Calculated properties

| formula | symmetry | case | theory | remark | result |
|---|---|---|---|---|---|
| In5AlP6 | Cm | - | SevenNet-0 (machine-learned potential) | without LO-TO splitting | maximum zone-center phonon frequency (no LO-TO splitting) 367 cm^-1 |
| TiTaW6 | Pmmm | biaxially strained by +1.6% in the (001) plane, cell otherwise fixed | WC | - | D(E) averaged from about 0.2 eV below to about 0.2 eV above E_F 0.535 states/eV per atom |
| Eu2PrAlO5 | Cmc2_1 | - | PBE+U | - | lattice parameter along the a axis 7.629 Å; b-axis lattice constant 13.13 Å; unit-cell parameter c 5.838 Å |
| BaHfN2 | R3m | (0001) plane strained biaxially by +1.2% | DFT (PBEsol) | - | E(ε) − E(0) 3.242 meV atom⁻¹; direction-averaged in-plane stress σ_ip (positive for tension) 2.239 GPa |